Computed values

Within r²SCAN, CaZn2Ge2 in No. 139 is found to have an unscreened Drude plasma energy of 4.04 eV, a minimum unscreened ħω_p over polarizations of 3.54 eV, an energy of the lowest plasmon mode of 14.25 eV, a solar absorptance of an opaque sample of 48 %, a T_lum (film thickness 10 nm) of 17 % and a hyperbolic window width of 0.00 eV.

Y6Mg23 in No. 225 was studied in r²SCAN, where its unscreened Drude plasma energy equals 2.21 eV, its energy of the lowest plasmon mode equals 11.19 eV, its localised surface plasmon Q factor (−ε_1/ε_2) for 633 nm light equals 0.43, its solar absorptance of an opaque sample equals 29 %, its T_lum (film thickness 10 nm) equals 22 % and its interband ε_2 averaged over 800–2500 nm equals 62.

LiAcPt2Si2 in P-3m1 was studied in r²SCAN, where its unscreened Drude plasma energy equals 4.86 eV, its minimum unscreened ħω_p over polarizations equals 4.40 eV, its energy of the lowest plasmon mode equals 14.16 eV, its solar absorptance of an opaque sample equals 44 %, its T_lum (film thickness 10 nm) equals 31 % and its hyperbolic window width equals 0.00 eV.

Within r²SCAN, B2 ScCu is found to have an unscreened Drude plasma energy of 5.55 eV, an energy of the lowest plasmon mode of 13.04 eV, a localised surface plasmon Q factor (−ε_1/ε_2) for 633 nm light of 0.40, a solar absorptance of an opaque sample of 40 %, a T_lum (film thickness 10 nm) of 54 % and an interband ε_2 averaged over 800–2500 nm of 22.

Within r²SCAN, Ba2PdSi3 in No. 69 is found to have an unscreened Drude plasma energy of 2.68 eV, a minimum unscreened ħω_p over polarizations of 1.45 eV, an energy of the lowest plasmon mode of 11.50 eV, a solar absorptance of an opaque sample of 57 %, a T_lum (film thickness 10 nm) of 54 % and a hyperbolic window width of 0.00 eV.

Within r²SCAN, HfTa5Nb4 in No. 123 is found to have an unscreened Drude plasma energy of 6.56 eV, a minimum unscreened ħω_p over polarizations of 4.45 eV, an energy of the lowest plasmon mode of 13.59 eV, a localised surface plasmon Q factor (−ε_1/ε_2) for 633 nm light of 0.47, a solar absorptance of an opaque sample of 32 % and a T_lum (film thickness 10 nm) of 36 %.

Sr2Rh3Ge in No. 166 was studied in r²SCAN, where its unscreened Drude plasma energy equals 4.00 eV, its minimum unscreened ħω_p over polarizations equals 3.74 eV, its energy of the lowest plasmon mode equals 11.57 eV, its localised surface plasmon Q factor (−ε_1/ε_2) for 633 nm light equals 0.22, its solar absorptance of an opaque sample equals 41 % and its T_lum (film thickness 10 nm) equals 26 %.

Within r²SCAN, SrAu10Al2 in No. 69 is found to have an unscreened Drude plasma energy of 4.71 eV, a minimum unscreened ħω_p over polarizations of 4.29 eV, a localised surface plasmon Q factor (−ε_1/ε_2) for 633 nm light of 0.87, a solar absorptance of an opaque sample of 28 %, a T_lum (film thickness 10 nm) of 26 % and a hyperbolic window width of 0.00 eV.

Within r²SCAN, Co4PdPt5 in No. 123 is found to have an unscreened Drude plasma energy of 6.51 eV, a minimum unscreened ħω_p over polarizations of 5.04 eV, a localised surface plasmon Q factor (−ε_1/ε_2) for 633 nm light of 0.43, a solar absorptance of an opaque sample of 29 %, a T_lum (film thickness 10 nm) of 17 % and a hyperbolic window width of 0.00 eV.

Within r²SCAN, ThOs2Ge2 in No. 139 is found to have an unscreened Drude plasma energy of 4.20 eV, a minimum unscreened ħω_p over polarizations of 3.21 eV, an energy of the lowest plasmon mode of 16.77 eV, a solar absorptance of an opaque sample of 53 %, a T_lum (film thickness 10 nm) of 31 % and a hyperbolic window width of 0.00 eV.

TaMo7 in No. 47 was studied in r²SCAN, where its unscreened Drude plasma energy equals 7.60 eV, its minimum unscreened ħω_p over polarizations equals 7.45 eV, its energy of the lowest plasmon mode equals 11.08 eV, its solar absorptance of an opaque sample equals 34 %, its T_lum (film thickness 10 nm) equals 14 % and its hyperbolic window width equals 0.00 eV.

Within r²SCAN, Pd3Pt2Sb in Cmmm is found to have an unscreened Drude plasma energy of 4.65 eV, a minimum unscreened ħω_p over polarizations of 4.33 eV, an energy of the lowest plasmon mode of 22.11 eV, a localised surface plasmon Q factor (−ε_1/ε_2) for 633 nm light of 0.37, a solar absorptance of an opaque sample of 35 % and a T_lum (film thickness 10 nm) of 21 %.